DFT results

| Compound | Symmetry | Case | Method | Remark | Formation energy [eV/atom] |
|---|---|---|---|---|---|
| Sr-La-Co-Rh compound Sr2La2CoRh | No. 38 | 1:1 superlattice | BEEF-vdW | - | -0.24 |
| Ni-Ag-In compound NiAgIn4 | No. 125 | 1:1 superlattice | LAK | doubtful: it includes the strain energy of another functional's geometry | 0.03 |